DFT results

Pt(111)/Pca2_1-Hf0.5Zr0.5O2(111)/Pt(111) junction in short circuit, 6 cation planes thick, ordered alloy, fcc Pt strained to fit the film, abrupt single-domain model, polarization counted from cubic fluorite, with W in place of all the outermost cations and 1 O added for each outermost cation at its top interface, polarized away from the top interface by r2SCAN+rVV10 (remark: not checked against measurements; an electrode reconstructed; the film became distorted at an interface) => out-of-plane zero-field polarization of the structure in the film's middle (counted from cubic fluorite) 32.1 μC/cm², out-of-plane strain in the film's middle (relative to the bulk at the same in-plane lattice) 0.2 %
short-circuited IrO2(100)/Hf0.5Zr0.5O2(001)/IrO2(100) capacitor with a polar Pca2_1 film and O-terminated electrodes, 8 cation planes thick, ordered alloy, rutile IrO2 strained to fit the film, abrupt single-domain model, polarization counted from cubic fluorite, with 1/2 O added for each outermost cation at its top interface, polarized toward the top interface by r2SCAN+rVV10 (remark: not checked against measurements; an electrode reconstructed) => out-of-plane zero-field polarization of the structure in the film's middle (counted from cubic fluorite) 61.0 μC/cm², electric displacement field in the film's middle 62.9 μC/cm², out-of-plane strain in the film's middle (relative to the bulk at the same in-plane lattice) -0.6 %